Crystal	Symmetry	System	Functional	Remark	Result	experiment
Al3B2Sb5	I-4m2	-	HSE06	doubtful: it includes the strain energy of another functional's geometry	formation energy 0.1 eV atom⁻¹	-
rhombohedral B2AsN	R3m	-	GGA-PBEsol	doubtful: the cell is unstable against strain in DFT	incompressibility 191 GPa	-
orthorhombic C2HCl5	Pnma	under uniaxial strain of +1.6% in the [001] direction	LDA	-	effective mass of electrons 2.05 m_e	-
CuAu-ordered copper indium sulfide	P-4m2	-0.8% (001) biaxial strain	PBE0	-	theoretical band gap 1.3 eV	unstrained CuInS2 (chalcopyrite, I-42d): band gap = 1.5 eV